First-principles data

Q: What does r2SCAN give for tetragonal LaBa8 (I4/mmm, No. 139)?
A: The minimum barium–lanthanum bond distance d_min is 4.31 Å and the first-neighbor distance r(Ba–Ba) is 4.34 Å.

Task: estimate the r2SCAN result for tetragonal Rh4Sc3Ge (P4/mmm, No. 123).
Answer: absorption cross section per unit volume of a small sphere in water from 400 to 700 nm 15 μm²/μm³ and absorption cross section per unit volume of a small sphere in water from 700 to 1350 nm 5.6 μm²/μm³

Q: What does r2SCAN give for RuPtGa2 (P4/mmm)?
A: The real dielectric function ε_1(633 nm) is 7.0 and the dielectric loss factor ε″ at 633 nm wavelength is 20.

Q: What does r2SCAN give for tetragonal RuLaAsN (P4/nmm, No. 129)?
A: The stiffness coefficient c11 is 235 GPa, the stiffness coefficient c12 is 98.5 GPa, the stiffness coefficient c13 is 106 GPa, the stiffness coefficient c33 is 313 GPa, the stiffness coefficient c44 is 75.4 GPa and the stiffness coefficient c66 is 89.7 GPa.

Task: estimate the r²SCAN+rVV10 result for monoclinic C4H6FO6Tb (C2/m, No. 12).
Answer: electron effective mass 1.70 mₑ

Task: estimate the r²SCAN+U result for Ca2HfWO6 (P21/c).
Answer: Hf 5d orbital occupancy per atom 1.8, band center ε_5d − E_VBM of occupied Hf states -5.22 eV, W 5d orbital occupancy per atom 3.6, band center ε_5d − E_VBM of occupied W states -4.16 eV, O 2p orbital occupancy per atom 5.1 and band center ε_2p − E_VBM of occupied O states -4.29 eV

Q: What does r2SCAN give for rhombohedral MgPbF6 (R-3, No. 148)?
A: The m_n* parallel to the (001) plane is 0.92 mₑ and the electron effective mass along [001] is 0.80 mₑ.

Task: estimate the r2SCAN result for rhombohedral lanthanum oxide fluoride.
Answer: O NQCC (absolute value) 0.212 MHz, highest O NQR frequency 0.064 MHz, electric field gradient V_zz at F 0.69 ×10²¹ V/m² and EFG asymmetry parameter η at the F site 0.00

Q: What does r2SCAN give for tetragonal TaAmNaKO5 (P4/nmm, No. 129)?
A: The electron density-of-states effective mass is 8.3 mₑ, the N_C (300 K) is 6e+20 cm^-3, the gap to the next-higher conduction band in the same spin channel is 1.73 eV, the hole effective mass m_h* is 18 mₑ, the hole density-of-states effective mass is 19 mₑ and the valence-band effective DOS at room temperature is 2.1e+21 cm^-3.

Task: estimate the r²SCAN+rVV10 result for cubic ordered Mg0.75Cd0.25Po (P-43m, No. 215).
Answer: formation energy relative to the convex hull 3 meV per atom, E_coh per atom 2.69 eV/atom, density 5.78 g/cm^3 and formation energy per atom including spin-orbit coupling -0.518 eV/atom

Q: What does r²SCAN+U give for rhombohedral CoCaF6 (R-3, No. 148)?
A: The valence band edge splitting ΔE_v between spin channels is 0.39 eV and the E_CBM(opposite spin) − E_CBM is 0.57 eV.

Q: What does r2SCAN give for monoclinic Rh3SrP2 (C2/m, No. 12)?
A: The Fermi-level density of states is 0.39 per eV per atom.

Q: What does r2SCAN give for orthorhombic PdNb2 (Fmmm, No. 69)?
A: The real dielectric function ε_1(633 nm) is -10 and the dielectric loss factor ε″ at 633 nm wavelength is 32.

Task: estimate the r2SCAN result for cubic Sc3SiN (Pm-3m, No. 221).
Answer: G 91.8 GPa, Young's modulus 221 GPa, Poisson's ratio ν 0.21, density 3.62 g/cm^3, K 125 GPa and elastic anisotropy (universal index) 0.08

Q: What does r2SCAN give for cubic Rh3NpH (Pm-3m, No. 221)?
A: The minimum rhodium–hydrogen bond distance d_min is 2.03 Å and the minimum neptunium–rhodium bond distance d_min is 2.88 Å.

Task: estimate the r2SCAN result for tetragonal Be2AuPt3 (P4/mmm, No. 123).
Answer: avg. Bader charge (Pt) -1.09 e, avg. Bader charge (Au) -0.02 e and avg. Bader charge (Be) 1.64 e